Simulation summary

PBEsol gives Ca4O3F2 (C2/m) a mean electron mass of 0.52 electron masses. r²SCAN gives Gd3TiO (P-4m2) a net moment of 0.35 μB per atom. HSE06 gives TaTiGe2 (P2/m) (remark: without LO-TO splitting) a top optical phonon of 303 cm⁻¹. HSE06 gives ordered Zr2Se0.5S0.5 (C2/m) a volume of 20.9 Å³ per atom. LDA gives ordered Sn0.125Ge0.625Si0.25 (Cmm2) (+3% (001) biaxial strain) a volume of 24.0 Å³ per atom. PET-MAD-S 1.6 (machine-learned potential) predicts that ScZrMo4 (F-43m) has a volume of 18.3 Å³ per atom. r²SCAN+rVV10 predicts that Ti4MoS5Se5 (P3m1) has a density of states within about 0.4 eV of the Fermi level of 0.343 states/eV per atom. SCAN+rVV10 gives AgSbS (Pnma) a computed band gap of 0.16 eV. PBEsol gives BaPb4SnS6 (C2/m) a longitudinal speed of sound in a polycrystal of 3.732 km/s, a transverse speed of sound in a polycrystal of 2.047 km/s and an elastic Debye temperature of 228.2 K. PET-OMAD-S (machine-learned potential) predicts that SrLuCuSe2S (Cmc2_1) has an energy of formation of -1.53 eV per atom. r²SCAN+rVV10 predicts that NiPdP (P-62m) has an energy of formation of -0.30 eV per atom. PBEsol predicts that HfCoZn (Cmcm) (-0.75% uniaxial strain along [100]) (remark: without LO-TO splitting) has a top optical phonon of 274 cm⁻¹. LDA (VWN) predicts that TiNb2Al9 (Fmmm) (under an applied pressure of 5 GPa) has a density of states within about 0.4 eV of the Fermi level of 0.280 states/eV per atom. r²SCAN-L gives ZrRhNiGa (F-43m) an energy of formation of -0.63 eV per atom. PBEsol+DMFT gives VSnS2Se2 (P-3m1) (-2% (0001) biaxial strain) a computed band gap of 0.00 eV. PET-MAD-S 1.6 (machine-learned potential) predicts that Sn2GeSi6C (Cm) has a volume of 20.8 Å³ per atom. r²SCAN predicts that wurtzite zinc monoxide (+3% [0001]/[11-20] shear strain) has a mean distance to the nearest neighbour of 1.975 Å, a shortest distance from Zn to its first shell of neighbours of 1.975 Å and a longest distance from Zn to its first shell of neighbours of 1.980 Å. PBEsol gives ZrFeRhGa (F-43m) (under an applied pressure of 9 GPa) a volume of 13.7 Å³ per atom. r²SCAN predicts that TaW2S2Se4 (P3m1) has a density of states within about 0.2 eV of the Fermi level of 0.423 states/eV per atom. PBEsol+U+SOC predicts that CrAlCl6 (R-3) has a net moment of 0.38 μB per atom. MACE-MPA-0 (machine-learned potential) gives Mn2FeCoAl8 (I4/mmm) a bulk modulus of 144 GPa. r²SCAN+D3(BJ)-ATM predicts that Sc3AlO (Cmmm) has a volume of 16.8 Å³ per atom. LDA predicts that LaZrSbO6 (P312) has a mean electron mass of 0.56 electron masses. PBEsol predicts that V6Ga2C (Immm) (remark: doubtful: the cell's symmetry or starting geometry may have kept it from a lower structure) has a lattice constant a of 5.708 Å and a lattice constant b of 5.736 Å. PBEsol gives tripotassium orthovanadate (I-42m) (remark: without LO-TO splitting) a top optical phonon of 813 cm⁻¹. PBEsol gives dipotassium diselenide (Immm) an energy of formation of -0.89 eV per atom. PBEsol gives NbPd (P4/nmm) a resistivity times mean free path, ρλ (along c) of 14.46 10⁻¹⁶ Ω m². HSE06 gives Al2Si2S5O (Cm) an energy of formation of -1.12 eV per atom. PBEsol gives Rb3K3TeS2Se3 (R3) (ε_[1-100] = +0.75%, uniaxial) a lowest optical phonon at the zone centre (negative if imaginary) of 28.13 cm⁻¹. rev-vdW-DF2 gives TaZr2TiN4 (Pmm2) (remark: doubtful: it includes the strain energy of another functional's geometry) an energy of formation of -1.72 eV per atom. HSE06 predicts that V6RhGa (Pm-3) has a Poisson's ratio (Hill average) of 0.324, a longitudinal speed of sound in a polycrystal of 6.692 km/s, a transverse speed of sound in a polycrystal of 3.415 km/s and an elastic Debye temperature of 482.3 K. PBEsol predicts that TaIrCu (Imm2) has a volume of 14.3 Å³ per atom.